Calculated properties

crystal  space group  functional  formation energy from the elements [eV/atom]  measured
GaAsO4  C2221, #20  r2SCAN meta-GGA  -1.6  GaAsO4 (P3121): formation enthalpy -240.6 kcal/mol (298 K)